r2SCAN predicts that a lithium-for-indium substitution in indium(III) nitride has a Q_Bader(Li), q = +2 of 0.88 e.